Compound & Case & Method & Remark & 0 K thermochemical limit for the reaction [eV] \\
\hline
the gas-phase dissociative electron attachment e⁻ + Co(C2Me2)(CO)(NO) → Co(C2Me2)(CO) + NO⁻ & C2Me2: 2-butyne & ωB97M-V//ωB97X-D3(BJ) & not checked against measurements; spin-contaminated & 1.74 \\